{"formula": "a-InGaZnO4 model prepared by cooling at 3 K/ps", "case": "In atom (bonded to 5 O; 2.97 Å from the defect) at interstitial H (charge +1; as a hydroxyl; nearest metals Zn at 2.4 Å, Zn at 2.5 Å, In at 2.6 Å, Ga at 2.9 Å and In at 3.0 Å)", "xc": "HSE06 on r²SCAN geometries", "remark": "such values missed their lab check, which had only other elements; a learned potential made the glass; includes a lasting rearrangement of the glass", "indium-115 quadrupolar coupling C_Q [MHz]": 210}